Simulation summary

1. WSSe in P-3m1, No. 164, -1.6% biaxial strain parallel to (0001): r2SCAN+D3(BJ) cell volume per atom 18.7 Å³ per atom
2. TaCo2P2 in P-3m1, No. 164: r2SCAN+rVV10 cell volume per atom 12.9 Å³ per atom
3. barium platinate in Cmcm, No. 63: GGA-PBEsol frequency of the highest optical mode at Γ in the computed cell 573.5 cm⁻¹
4. Ca2Pd4SiGeAs2 in Amm2, No. 38: HSE06 D(E) averaged from about 0.4 eV below to about 0.4 eV above EF 0.339 states/eV per atom, frequency of the highest optical mode at Γ in the computed cell 338.2 cm⁻¹
5. Ta2Pb in I4/mmm, No. 139: HSE06 D(E) averaged from about 0.2 eV below to about 0.2 eV above EF 0.295 states/eV per atom, ⟨vF⟩ 6.202 10⁵ m/s, Hill-averaged shear modulus GH 85.49 GPa, E_VRH 218.7 GPa, second-order elastic constant C11 257.3 GPa, second-order elastic constant C12 138.8 GPa
6. lithium hexafluoroplumbate in P-31m, No. 162: mBEEF (remark: doubtful: it includes the strain energy of another functional's geometry) E_form -2.62 eV atom⁻¹
7. Ba2ZnH6 in P-3m1, No. 164: PBEsol+D3(BJ) static dielectric constant κ 14.7
8. TaAu2 in I4/mmm, No. 139: RPA@r2SCAN E_form 0.03 eV atom⁻¹
9. BaCaCd2Ag2 in P-3m1, No. 164: HSE06 D(E) averaged from about 0.2 eV below to about 0.2 eV above EF 0.526 states/eV per atom, Hill-averaged shear modulus GH 13.26 GPa, E_VRH 34.98 GPa, second-order elastic constant C11 61.56 GPa, second-order elastic constant C12 31.64 GPa, second-order elastic constant C13 21.15 GPa
10. SrCa2O3 in Immm, No. 71: rigid-ion Morse (force field) cell volume per atom 15.9 Å³ per atom
11. Pb5S4Te in R-3m: HSE06 computed energy band gap 0.89 eV
12. TiGeO4 in Cmmm, No. 65, at a pressure of 15 GPa: TPSSh computed lowest direct bandgap 2.396 eV